{"formula": "Tl2Ag2TeS(10-1) slab", "sg": "#11", "xc": "r2SCAN+rVV10", "surface energy [J/m2]": 0.44}
{"formula": "divanadium hydride(111) slab", "sg": "#21", "xc": "PBEsol", "surface energy [J/m2]": 2.32}
{"formula": "TlTe3(100) slab", "sg": "#229", "xc": "r2SCAN+rVV10", "surface energy [J/m2]": 0.18}
{"formula": "CaAl3(01-18) slab", "sg": "#166", "xc": "r²SCAN", "surface energy [J/m2]": 0.93}